- Co2Pt2Ni3 (R3m): MACE-MPA-0 (machine-learned potential) wavenumber of the lowest-lying optical phonon at the Brillouin zone centre (negative if imaginary) 45.35 cm-1
- cubic ZrO2 (Fm-3m): PBEsol wavenumber of the lowest-lying optical phonon at the Brillouin zone centre (negative if imaginary) 246.5 cm-1
- LuNbSe4 (C2/c, monoclinic): SevenNet-0 (machine-learned potential) wavenumber of the lowest-lying optical phonon at the Brillouin zone centre (negative if imaginary) 46.63 cm-1
- HfFeSi (P4/nmm): HSE06 wavenumber of the lowest-lying optical phonon at the Brillouin zone centre (negative if imaginary) 98.05 cm-1
- cooperite (PtS), +0.75% biaxial strain in the (001) plane: LDA wavenumber of the lowest-lying optical phonon at the Brillouin zone centre (negative if imaginary) 103.2 cm-1
- XeF2 (I4/mmm, tetragonal), at 8 GPa: r2SCAN+D3(BJ) wavenumber of the lowest-lying optical phonon at the Brillouin zone centre (negative if imaginary) 198.7 cm-1
- C42F28 (P-1): rVV10 wavenumber of the lowest-lying optical phonon at the Brillouin zone centre (negative if imaginary) 27.53 cm-1
- Ga3PAsSb (P3m1): PBEsol wavenumber of the lowest-lying optical phonon at the Brillouin zone centre (negative if imaginary) 45.26 cm-1